Calculated properties

* Mg substituting for one Ir atom at a depth of 0.6 Å in Si-terminated IrSi(011), indexed with b < a < c, Mg off-site after relaxation: RPBE on rescaled rev-vdW-DF2 geometries (remark: the same calculation in rev-vdW-DF2 missed its lab check on pure metals) substitutional formation energy E_form (Mg supplied by solid magnesium, Ir removed to solid iridium) 0.32 eV, seg. energy (ref. like site at depth 3.5 Å, negative favors this site) -0.31 eV